Calculated properties

r2SCAN run on LiNi4Be3 (Im-3m), spin-orbit: if heavy finished: phonon-limited resistivity at 300 K along the most conductive direction (r2SCAN, with any spin-orbit correction) = 4.30 μΩ-cm, maximum-to-minimum directional resistivity ratio from r2SCAN with any spin-orbit coupling correction = 1.00, Ziman resistivity ρ_e-ph at T = 77 K (r²SCAN plus SOC correction, if any) = 0.37 μΩ-cm, temperature coefficient of the phonon-limited resistivity at 300 K (r2SCAN, with any spin-orbit correction) = 0.434 % per K, r2SCAN Drude scattering time τ of electrons at 300 K, including any SOC correction = 36.8 fs, plasma frequency (r2SCAN, with any SOC correction) = 5.56 eV
r2SCAN run on N5Sc3Zr2 (Immm, No. 71), spin-orbit: if heavy finished: phonon-limited resistivity at 300 K along the most conductive direction (r2SCAN, with any spin-orbit correction) = 10.53 μΩ-cm, maximum-to-minimum directional resistivity ratio from r2SCAN with any spin-orbit coupling correction = 1.83, phonon-limited electrical resistivity at 77 K from the Ziman formula = 0.59 μΩ-cm, temperature coefficient of the phonon-limited resistivity at 300 K (r2SCAN, with any spin-orbit correction) = 0.498 % per K, r2SCAN Drude scattering time τ of electrons at 300 K, including any SOC correction = 13.0 fs, plasma frequency (r2SCAN, with any SOC correction) = 5.37 eV
r2SCAN run on La4Zn2O (I4/mmm) finished: phonon-limited resistivity at 300 K along the most conductive direction (r2SCAN, with any spin-orbit correction) = 50.82 μΩ-cm
r2SCAN run on As4Ga3Zn (I-42m, No. 121), spin-orbit: if heavy finished: phonon-limited resistivity at 300 K along the most conductive direction (r2SCAN, with any spin-orbit correction) = 26.61 μΩ-cm, maximum-to-minimum directional resistivity ratio from r2SCAN with any spin-orbit coupling correction = 1.01, phonon-limited electrical resistivity at 77 K from the Ziman formula = 3.84 μΩ-cm, temperature coefficient of the phonon-limited resistivity at 300 K (r2SCAN, with any spin-orbit correction) = 0.371 % per K, r2SCAN Drude scattering time τ of electrons at 300 K, including any SOC correction = 13.1 fs, plasma frequency (r2SCAN, with any SOC correction) = 3.74 eV
r2SCAN run on cubic perovskite BaNbO3 (Pm-3m, No. 221), spin-orbit: if heavy finished: phonon-limited resistivity at 300 K along the most conductive direction (r2SCAN, with any spin-orbit correction) = 10.04 μΩ-cm, maximum-to-minimum directional resistivity ratio from r2SCAN with any spin-orbit coupling correction = 1.00, phonon-limited electrical resistivity at 77 K from the Ziman formula = 0.52 μΩ-cm, temperature coefficient of the phonon-limited resistivity at 300 K (r2SCAN, with any spin-orbit correction) = 0.504 % per K, r2SCAN Drude scattering time τ of electrons at 300 K, including any SOC correction = 22.4 fs, plasma frequency (r2SCAN, with any SOC correction) = 4.67 eV
r2SCAN run on Mg2BeC (R3m), spin-orbit: if heavy finished: phonon-limited resistivity at 300 K along the most conductive direction (r2SCAN, with any spin-orbit correction) = 21.39 μΩ-cm, maximum-to-minimum directional resistivity ratio from r2SCAN with any spin-orbit coupling correction = 1.04, Ziman resistivity ρ_e-ph at T = 77 K (r²SCAN plus SOC correction, if any) = 1.42 μΩ-cm, temperature coefficient of the phonon-limited resistivity at 300 K (r2SCAN, with any spin-orbit correction) = 0.477 % per K, r2SCAN Drude scattering time τ of electrons at 300 K, including any SOC correction = 28.7 fs, plasma frequency (r2SCAN, with any SOC correction) = 2.79 eV
r2SCAN run on ScCoB4 (Cmmm), spin-orbit: if heavy finished: phonon-limited resistivity at 300 K along the most conductive direction (r2SCAN, with any spin-orbit correction) = 14.71 μΩ-cm, maximum-to-minimum directional resistivity ratio from r2SCAN with any spin-orbit coupling correction = 1.55, Ziman resistivity ρ_e-ph at T = 77 K (r²SCAN plus SOC correction, if any) = 0.73 μΩ-cm, temperature coefficient of the phonon-limited resistivity at 300 K = 0.534 % per K, r2SCAN Drude scattering time τ of electrons at 300 K, including any SOC correction = 20.3 fs, plasma frequency (r2SCAN, with any SOC correction) = 3.54 eV
r2SCAN run on LiPd2Be15 (P3m1) finished: phonon-limited resistivity at 300 K along the most conductive direction (r2SCAN, with any spin-orbit correction) = 12.27 μΩ-cm
r2SCAN run on Al4C10Zr7 (P-3m1, No. 164), spin-orbit: if heavy finished: phonon-limited resistivity at 300 K along the most conductive direction (r2SCAN, with any spin-orbit correction) = 25.12 μΩ-cm, maximum-to-minimum directional resistivity ratio from r2SCAN with any spin-orbit coupling correction = 6.13, Ziman resistivity ρ_e-ph at T = 77 K (r²SCAN plus SOC correction, if any) = 2.21 μΩ-cm, temperature coefficient of the phonon-limited resistivity at 300 K = 0.496 % per K, r2SCAN Drude scattering time τ of electrons at 300 K, including any SOC correction = 26.8 fs, plasma frequency (r2SCAN, with any SOC correction) = 2.29 eV
r2SCAN run on Be2CoNi (P4/mmm, No. 123) finished: phonon-limited resistivity at 300 K along the most conductive direction (r2SCAN, with any spin-orbit correction) = 5.79 μΩ-cm
r2SCAN run on B5CMg3 (Cmmm, No. 65) finished: phonon-limited resistivity at 300 K along the most conductive direction (r2SCAN, with any spin-orbit correction) = 5.09 μΩ-cm
r2SCAN run on B4RuTc (Pmmn, No. 59), spin-orbit: if heavy finished: phonon-limited resistivity at 300 K along the most conductive direction (r2SCAN, with any spin-orbit correction) = 6.14 μΩ-cm, maximum-to-minimum directional resistivity ratio from r2SCAN with any spin-orbit coupling correction = 3.03, phonon-limited electrical resistivity at 77 K from the Ziman formula = 0.71 μΩ-cm, temperature coefficient of the phonon-limited resistivity at 300 K (r2SCAN, with any spin-orbit correction) = 0.457 % per K, r2SCAN Drude scattering time τ of electrons at 300 K, including any SOC correction = 21.1 fs, plasma frequency (r2SCAN, with any SOC correction) = 4.62 eV
r2SCAN run on AsNi2Se (P-6m2, No. 187), spin-orbit: if heavy finished: phonon-limited resistivity at 300 K along the most conductive direction (r2SCAN, with any spin-orbit correction) = 24.32 μΩ-cm, maximum-to-minimum directional resistivity ratio from r2SCAN with any spin-orbit coupling correction = 1.07, phonon-limited electrical resistivity at 77 K from the Ziman formula = 4.35 μΩ-cm, temperature coefficient of the phonon-limited resistivity at 300 K (r2SCAN, with any spin-orbit correction) = 0.355 % per K, r2SCAN Drude scattering time τ of electrons at 300 K, including any SOC correction = 7.5 fs, plasma frequency (r2SCAN, with any SOC correction) = 5.13 eV
r2SCAN run on Ni5CoS4 (C2), spin-orbit: if heavy finished: phonon-limited resistivity at 300 K along the most conductive direction (r2SCAN, with any spin-orbit correction) = 24.74 μΩ-cm, maximum-to-minimum directional resistivity ratio from r2SCAN with any spin-orbit coupling correction = 1.32, Ziman resistivity ρ_e-ph at T = 77 K (r²SCAN plus SOC correction, if any) = 2.62 μΩ-cm, temperature coefficient of the phonon-limited resistivity at 300 K (r2SCAN, with any spin-orbit correction) = 0.405 % per K, r2SCAN Drude scattering time τ of electrons at 300 K, including any SOC correction = 21.9 fs, plasma frequency (r2SCAN, with any SOC correction) = 2.84 eV
r2SCAN run on Mg2Ti3AlB12 (P6/mmm), spin-orbit: if heavy finished: phonon-limited resistivity at 300 K along the most conductive direction (r2SCAN, with any spin-orbit correction) = 6.60 μΩ-cm, maximum-to-minimum directional resistivity ratio from r2SCAN with any spin-orbit coupling correction = 3.27, Ziman resistivity ρ_e-ph at T = 77 K (r²SCAN plus SOC correction, if any) = 0.19 μΩ-cm, temperature coefficient of the phonon-limited resistivity at 300 K = 0.606 % per K, r2SCAN Drude scattering time τ of electrons at 300 K, including any SOC correction = 36.7 fs, plasma frequency (r2SCAN, with any SOC correction) = 3.94 eV
r2SCAN run on Sc2Mo7C9 (P-6m2), spin-orbit: if heavy finished: phonon-limited resistivity at 300 K along the most conductive direction (r2SCAN, with any spin-orbit correction) = 32.86 μΩ-cm, maximum-to-minimum directional resistivity ratio from r2SCAN with any spin-orbit coupling correction = 6.44, Ziman resistivity ρ_e-ph at T = 77 K (r²SCAN plus SOC correction, if any) = 2.64 μΩ-cm, temperature coefficient of the phonon-limited resistivity at 300 K = 0.497 % per K, r2SCAN Drude scattering time τ of electrons at 300 K, including any SOC correction = 9.6 fs, plasma frequency (r2SCAN, with any SOC correction) = 3.34 eV
r2SCAN run on rock-salt InP finished: phonon-limited resistivity at 300 K along the most conductive direction (r2SCAN, with any spin-orbit correction) = 40.39 μΩ-cm
r2SCAN run on Rh4Be3Al (Im-3m), spin-orbit: if heavy finished: phonon-limited resistivity at 300 K along the most conductive direction (r2SCAN, with any spin-orbit correction) = 4.14 μΩ-cm, maximum-to-minimum directional resistivity ratio from r2SCAN with any spin-orbit coupling correction = 1.00, Ziman resistivity ρ_e-ph at T = 77 K (r²SCAN plus SOC correction, if any) = 0.46 μΩ-cm, temperature coefficient of the phonon-limited resistivity at 300 K (r2SCAN, with any spin-orbit correction) = 0.403 % per K, r2SCAN Drude scattering time τ of electrons at 300 K, including any SOC correction = 20.9 fs, plasma frequency (r2SCAN, with any SOC correction) = 7.51 eV
r2SCAN run on GeRh8Si2Zn (Pm, No. 6), spin-orbit: if heavy finished: phonon-limited resistivity at 300 K along the most conductive direction (r2SCAN, with any spin-orbit correction) = 50.19 μΩ-cm, maximum-to-minimum directional resistivity ratio from r2SCAN with any spin-orbit coupling correction = 1.30, Ziman resistivity ρ_e-ph at T = 77 K (r²SCAN plus SOC correction, if any) = 8.63 μΩ-cm, temperature coefficient of the phonon-limited resistivity at 300 K (r2SCAN, with any spin-orbit correction) = 0.364 % per K, r2SCAN Drude scattering time τ of electrons at 300 K, including any SOC correction = 11.5 fs, plasma frequency (r2SCAN, with any SOC correction) = 2.75 eV
r2SCAN run on Al2PdRu (P4/mmm, No. 123), spin-orbit: if heavy finished: phonon-limited resistivity at 300 K along the most conductive direction (r2SCAN, with any spin-orbit correction) = 3.87 μΩ-cm, maximum-to-minimum directional resistivity ratio from r2SCAN with any spin-orbit coupling correction = 1.13, Ziman resistivity ρ_e-ph at T = 77 K (r²SCAN plus SOC correction, if any) = 0.43 μΩ-cm, temperature coefficient of the phonon-limited resistivity at 300 K (r2SCAN, with any spin-orbit correction) = 0.398 % per K, electron momentum relaxation time at 300 K (Drude model) = 49.2 fs, r2SCAN plasma frequency = 4.97 eV
r2SCAN run on AgBaNa (Cmcm, No. 63) finished: phonon-limited resistivity at 300 K along the most conductive direction (r2SCAN, with any spin-orbit correction) = 32.06 μΩ-cm
r2SCAN run on Ti2NbB6 (P6/mmm), spin-orbit: if heavy finished: phonon-limited resistivity at 300 K along the most conductive direction (r2SCAN, with any spin-orbit correction) = 5.53 μΩ-cm, maximum-to-minimum directional resistivity ratio from r2SCAN with any spin-orbit coupling correction = 1.01, phonon-limited electrical resistivity at 77 K from the Ziman formula = 0.21 μΩ-cm, temperature coefficient of the phonon-limited resistivity at 300 K (r2SCAN, with any spin-orbit correction) = 0.521 % per K, r2SCAN Drude scattering time τ of electrons at 300 K, including any SOC correction = 22.6 fs, plasma frequency (r2SCAN, with any SOC correction) = 6.24 eV
r2SCAN run on Sc4AlN4 (I4/mmm), spin-orbit: if heavy finished: phonon-limited resistivity at 300 K along the most conductive direction (r2SCAN, with any spin-orbit correction) = 32.17 μΩ-cm, maximum-to-minimum directional resistivity ratio from r2SCAN with any spin-orbit coupling correction = 1.20, phonon-limited electrical resistivity at 77 K from the Ziman formula = 3.30 μΩ-cm, temperature coefficient of the phonon-limited resistivity at 300 K (r2SCAN, with any spin-orbit correction) = 0.428 % per K, r2SCAN Drude scattering time τ of electrons at 300 K, including any SOC correction = 10.8 fs, plasma frequency (r2SCAN, with any SOC correction) = 3.64 eV
r2SCAN run on CoNi3Si8 (I4/mmm, No. 139), spin-orbit: if heavy finished: phonon-limited resistivity at 300 K along the most conductive direction (r2SCAN, with any spin-orbit correction) = 6.76 μΩ-cm, maximum-to-minimum directional resistivity ratio from r2SCAN with any spin-orbit coupling correction = 1.02, Ziman resistivity ρ_e-ph at T = 77 K (r²SCAN plus SOC correction, if any) = 0.63 μΩ-cm, temperature coefficient of the phonon-limited resistivity at 300 K (r2SCAN, with any spin-orbit correction) = 0.420 % per K, electron momentum relaxation time at 300 K (Drude model) = 31.0 fs, r2SCAN plasma frequency = 4.81 eV
r2SCAN run on Ti2Cu2Be15 (R-3m), spin-orbit: if heavy finished: phonon-limited resistivity at 300 K along the most conductive direction (r2SCAN, with any spin-orbit correction) = 14.64 μΩ-cm, maximum-to-minimum directional resistivity ratio from r2SCAN with any spin-orbit coupling correction = 1.09, Ziman resistivity ρ_e-ph at T = 77 K (r²SCAN plus SOC correction, if any) = 0.85 μΩ-cm, temperature coefficient of the phonon-limited resistivity at 300 K = 0.487 % per K, r2SCAN Drude scattering time τ of electrons at 300 K, including any SOC correction = 18.5 fs, plasma frequency (r2SCAN, with any SOC correction) = 4.20 eV
r2SCAN run on NZr (P6_3/mmc, No. 194), spin-orbit: if heavy finished: phonon-limited resistivity at 300 K along the most conductive direction (r2SCAN, with any spin-orbit correction) = 24.50 μΩ-cm, maximum-to-minimum directional resistivity ratio from r2SCAN with any spin-orbit coupling correction = 3.61, Ziman resistivity ρ_e-ph at T = 77 K (r²SCAN plus SOC correction, if any) = 4.43 μΩ-cm, temperature coefficient of the phonon-limited resistivity at 300 K (r2SCAN, with any spin-orbit correction) = 0.427 % per K, r2SCAN Drude scattering time τ of electrons at 300 K, including any SOC correction = 4.8 fs, plasma frequency (r2SCAN, with any SOC correction) = 4.66 eV
r2SCAN run on B2C2Y (Pbam, No. 55) finished: phonon-limited resistivity at 300 K along the most conductive direction (r2SCAN, with any spin-orbit correction) = 13.71 μΩ-cm
r2SCAN run on Nb2CH (P-3m1), spin-orbit: if heavy finished: phonon-limited resistivity at 300 K along the most conductive direction (r2SCAN, with any spin-orbit correction) = 11.01 μΩ-cm, maximum-to-minimum directional resistivity ratio from r2SCAN with any spin-orbit coupling correction = 1.25, Ziman resistivity ρ_e-ph at T = 77 K (r²SCAN plus SOC correction, if any) = 1.06 μΩ-cm, temperature coefficient of the phonon-limited resistivity at 300 K (r2SCAN, with any spin-orbit correction) = 0.452 % per K, r2SCAN Drude scattering time τ of electrons at 300 K, including any SOC correction = 12.0 fs, plasma frequency (r2SCAN, with any SOC correction) = 5.68 eV
r2SCAN run on C4Sc3Tc (Immm, No. 71), spin-orbit: if heavy finished: phonon-limited resistivity at 300 K along the most conductive direction (r2SCAN, with any spin-orbit correction) = 24.89 μΩ-cm, maximum-to-minimum directional resistivity ratio from r2SCAN with any spin-orbit coupling correction = 3.36, Ziman resistivity ρ_e-ph at T = 77 K (r²SCAN plus SOC correction, if any) = 2.11 μΩ-cm, temperature coefficient of the phonon-limited resistivity at 300 K = 0.515 % per K, r2SCAN Drude scattering time τ of electrons at 300 K, including any SOC correction = 15.8 fs, plasma frequency (r2SCAN, with any SOC correction) = 2.61 eV
r2SCAN run on As3GeIn4 (I-42m, No. 121), spin-orbit: if heavy finished: phonon-limited resistivity at 300 K along the most conductive direction (r2SCAN, with any spin-orbit correction) = 48.92 μΩ-cm, maximum-to-minimum directional resistivity ratio from r2SCAN with any spin-orbit coupling correction = 1.07, Ziman resistivity ρ_e-ph at T = 77 K (r²SCAN plus SOC correction, if any) = 9.12 μΩ-cm, temperature coefficient of the phonon-limited resistivity at 300 K (r2SCAN, with any spin-orbit correction) = 0.354 % per K, electron momentum relaxation time at 300 K (Drude model) = 9.8 fs, r2SCAN plasma frequency = 3.15 eV
r2SCAN run on Sc4Se3Si (I4/mmm, No. 139) finished: phonon-limited resistivity at 300 K along the most conductive direction (r2SCAN, with any spin-orbit correction) = 19.70 μΩ-cm
r2SCAN run on N2SiTi3 (P6_3/mmc, No. 194), spin-orbit: if heavy finished: phonon-limited resistivity at 300 K along the most conductive direction (r2SCAN, with any spin-orbit correction) = 49.36 μΩ-cm, maximum-to-minimum directional resistivity ratio from r2SCAN with any spin-orbit coupling correction = 1.24, Ziman resistivity ρ_e-ph at T = 77 K (r²SCAN plus SOC correction, if any) = 3.96 μΩ-cm, temperature coefficient of the phonon-limited resistivity at 300 K (r2SCAN, with any spin-orbit correction) = 0.447 % per K, electron momentum relaxation time at 300 K (Drude model) = 9.2 fs, r2SCAN plasma frequency = 3.17 eV